Simulation summary

Formula  Symmetry  Method  Bulk modulus [GPa]  measured
hafnium oxide  Pa-3  r²SCAN  256  HfO2 (PbCl2 type, Pnma): bulk modulus 340 GPa
Zr2MoC3  Immm  r²SCAN  266  -
AgZnAuSiTe4  I-4  r²SCAN  52  -
Zn4In15GaO4N16  P1  r2SCAN+rVV10  143  -
PaCoGe  F-43m  r²SCAN  152  -
Bi17As2  C2/m  r2SCAN+rVV10  34  -
K4OBr2  I4/mmm  r2SCAN+rVV10  20  -
TmAgTe2  P3m1  r2SCAN+rVV10  51  -
Ac2Te3S2  Cmcm  r²SCAN  41  -
KNa2PO4  Pna21  r²SCAN  46  -
B2CN  Pmma  r²SCAN  341  -
La4O  Pm-3m  r2SCAN+rVV10  49  -